DFT results

compound & symmetry & functional & remark & result \\
\hline
CaAl$_2$TiO$_6$ & C2/c, #15 & r2SCAN & has imaginary modes & frequency of the most unstable phonon mode -47 cm-1; largest phonon frequency in the Brillouin zone 929 cm-1; frequency of the highest longitudinal optical (LO) mode at the Γ point 929 cm-1 \\
BaSn$_2$O$_3$ & Imma, #74 & r2SCAN & has imaginary modes & frequency of the most unstable phonon mode -93 cm-1; largest phonon frequency in the Brillouin zone 677 cm-1; frequency of the highest longitudinal optical (LO) mode at the Γ point 677 cm-1 \\
KCrF$_6$ & R$\bar{3}$, #148 & r2SCAN+U & has imaginary modes & frequency of the most unstable phonon mode -161 cm-1; largest phonon frequency in the Brillouin zone 751 cm-1; frequency of the highest longitudinal optical (LO) mode at the Γ point 746 cm-1 \\
BaAgGaF6 & P312 & r2SCAN & has imaginary modes & frequency of the most unstable phonon mode -45 cm-1; largest phonon frequency in the Brillouin zone 530 cm-1 \\
LiCrSi2O6 & C2/c & r2SCAN+U & has imaginary modes & frequency of the most unstable phonon mode -54 cm-1; largest phonon frequency in the Brillouin zone 1187 cm-1; frequency of the highest longitudinal optical (LO) mode at the Γ point 1187 cm-1 \\
MgGe$_2$O$_5$ & C2/c, #15 & r2SCAN & has imaginary modes & frequency of the most unstable phonon mode -156 cm-1; largest phonon frequency in the Brillouin zone 911 cm-1; frequency of the highest longitudinal optical (LO) mode at the Γ point 908 cm-1 \\
Ba5Ta2O9Cl2 & P63/mmc & r2SCAN & has imaginary modes & frequency of the most unstable phonon mode -80 cm-1; largest phonon frequency in the Brillouin zone 833 cm-1 \\
In$_2$ZrF$_6$ & C2/m, #12 & r2SCAN+rVV10 & has imaginary modes & frequency of the most unstable phonon mode -21 cm-1; largest phonon frequency in the Brillouin zone 586 cm-1; frequency of the highest longitudinal optical (LO) mode at the Γ point 582 cm-1 \\
RuP$_3$O$_9$ & C2/c, #15 & r2SCAN & has imaginary modes & frequency of the most unstable phonon mode -86 cm-1; largest phonon frequency in the Brillouin zone 1290 cm-1; frequency of the highest longitudinal optical (LO) mode at the Γ point 1289 cm-1 \\
AgAlF$_5$ & Immm, #71 & r2SCAN & has imaginary modes & frequency of the most unstable phonon mode -122 cm-1; largest phonon frequency in the Brillouin zone 736 cm-1; frequency of the highest longitudinal optical (LO) mode at the Γ point 736 cm-1 \\
NaCuF$_3$ & P2$_1$/c, #14 & r2SCAN & has imaginary modes & frequency of the most unstable phonon mode -18 cm-1; largest phonon frequency in the Brillouin zone 572 cm-1; frequency of the highest longitudinal optical (LO) mode at the Γ point 572 cm-1 \\
SrNiRu$_2$O$_8$ & C2/m, #12 & r2SCAN+U & has imaginary modes & frequency of the most unstable phonon mode -82 cm-1; largest phonon frequency in the Brillouin zone 874 cm-1; frequency of the highest longitudinal optical (LO) mode at the Γ point 874 cm-1 \\